Simulation summary

## amorphous InGaZnO4 (a-InGaZnO4), Ga atom (neighbours O at 1.86, 1.90, 1.91 and 1.94 Å; nearest metal Zn at 2.94 Å; 2.05 Å from the defect) at an O vacancy (charge +1; the missing O was bonded to 2 In and 2 Ga; nearest metals In at 2.0 Å, Ga at 2.1 Å, Ga at 2.3 Å, In at 2.6 Å and Zn at 2.9 Å)
LAK on r²SCAN geometries results
remark: a learned potential made the glass; it may ionize in a larger cell; this form is never the stable one in HSE06
s-projected atomic spin population (PAW sphere): 0.013 electrons
n_p↑ − n_p↓ within the atomic PAW sphere: 0.023 electrons
d contribution to the atomic spin moment inside the PAW sphere: 0.015 electrons